Calculated properties

| Formula | Method | Energy change on swapping places with a surface atom [eV] |
|---|---|---|
| one Pt atom adsorbed on the Au(111) slab with an applied equibiaxial tensile strain of 3% | r2SCAN+rVV10 | -0.670 |
| a single Mg adatom on Al(110) | r2SCAN+rVV10 | -0.326 |